Computed values

Crystal  Space group  Case  Method  Remark  Result
beta-trisilicon tetranitride  -  boron–carbon defect pair (B_Si–C_Si), charge +1, spin 1, about Cs symmetry, nucleus: Si with 4 N at 1.70 to 1.81 Å, 1.81 Å from the atom with the most spin  DD-PBE0 on HSE06 geometries  -  site spin magnetisation (Voronoi-cell integration) 0.005 electrons
gaseous BH3(py)  -  name: trihydrido(pyridine)boron  ωB97M-V without VV10//ωB97X-D3(BJ)  not checked against measurements  average static electronic dipole polarizability 12.5 Å^3
gas-phase abstraction pathway from RhCl(PF₃)₂ + SiCl₃ to Rh(PF₃)₂ + SiCl₄  -  -  PW6B95-D3(BJ)//ωB97X-D3(BJ)  the same calculation in ωB97M-V missed its lab check on transition metals' reaction enthalpies  enthalpy of reaction at 298 K -99.5 kJ mol⁻¹
the gas-phase reaction Zr(MeCp)Br3 → Zr(MeCp)Br2 + Br  -  -  ωB97M-V//PBE0-D3(BJ)  not checked against measurements  bond dissociation enthalpy, ΔH_298 379.7 kJ mol⁻¹; ΔG_rxn at 298 K and 1 bar 336 kJ mol⁻¹; ΔG_rxn at 500 K and 1 bar 305 kJ mol⁻¹; ΔG_rxn at 700 K and 1 bar 275 kJ mol⁻¹
GeI4 adsorbed on α-cristobalite SiO2(101) with 4.9 single silanols per nm²  -  coverage 0.61 per nm², intact  r2SCAN+rVV10  -  min. d(H···I), H-bond with surface O-H as the donor 2.69 Å; largest change in Ge-I bond length on adsorption 0.026 Å
one Re atom on free-standing monolayer 1T-PtSe2 with one Se vacancy in the upper face  -  where it lands from below  r2SCAN+rVV10  this method missed its lab check  z coordinate relative to the sheet's mid-plane 0.07 Å
splitting of CH₃CH* into CH₃* + CH* on the mixed cobalt/silicon-terminated CoSi(100) surface  -  -  r2SCAN+rVV10//rev-vdW-DF2  not checked against measurements; the slab's lower magnetic state isn't used  ΔE_r (each adsorbed species calculated separately) 0.03 eV
Si(100)-(2×1), with one H on each dimer atom  -  etch step H2O2(g) → H2O (near the surface, with no covalent bond to it) + O (on the site's own Si and its neighbour Si), with the surface's Si-Si (the named bond) parted (the first reaction of H2O2 near the Si-Si dimer bond of (*O)(*Si)(*SiH)SiH; O inserted in one of its back bonds), 1.18 nm² cell  transition-state theory on HSE06-D3(BJ)//r2SCAN+rVV10 with a ωB97M-V cluster correction  r2SCAN+rVV10 missed its lab check on barriers; another bond may react more easily  log10 r (r in s⁻¹ per free site) from the gas phase at 1 Torr, 25 °C -12.0; log10 r (r in s⁻¹ per free site) from the gas phase at 1 Torr, 250 °C -5.9; log10 r (r in s⁻¹ per free site) from the gas phase at 1 Torr, 600 °C -2.4; log10 k_ads→TS (s⁻¹) at 25 °C, adsorbed state as reactant -6.5; log10 k_ads→TS (s⁻¹) at 250 °C, adsorbed state as reactant 1.5; log10 k_ads→TS (s⁻¹) at 600 °C, adsorbed state as reactant 5.8
ZnInGaO₄ (IGZO)  #160  zinc vacancies, ordered approximant, net defect charge -2 e  r²SCAN  a lower structure may have been missed; this charge state may not be the stable one  distance from the vacancy to the nearest O atom 2.06 Å; vacancy–O distance (2nd to 4th nearest O atoms) 2.22 Å; separation between the vacancy and its 5th closest O atom 2.58 Å
bare (111)-oriented copper surface  -  ordered monolayer of the alkyne C20H38 (R-C≡CH → RCC* + ½ H2, R = octadecyl), 4.55 molecules/nm², 1 per cell  rev-vdW-DF2  this kind of calculation missed its lab check; such tilts were far too large  inclination of the molecular tails to the surface normal 40 deg
bare TiN(100) surface  -  RuO4 adsorbed on a full inhibitor layer of ethanethiol (bound by EtSH → C2H5S* + ½ H2; 5.0 per nm²), supercell area 1.78 nm², p_gas = 10 Pa  transition-state theory on optB88-vdW//r2SCAN+rVV10  not checked against measurements; the adsorbed precursor is ionized, so this holds only at about one per cell; with estimated vibrations  log₁₀ of the equilibrium fractional surface coverage of the undissociated molecule at 250 °C, reactions excluded -5.2
an isolated pair of neutral Cr and Bi atoms  -  lowest electronic state found, classical scattering by the repulsive part of the potential, by centre-of-mass energy  scalar-relativistic LDA  not checked against measurements  cross section for momentum transfer at an energy of 100 eV 4.93 Å²; cross section for momentum transfer at an energy of 300 eV 3.06 Å²; cross section for momentum transfer at an energy of 1000 eV 1.66 Å²; cross section for momentum transfer at an energy of 3000 eV 0.900 Å²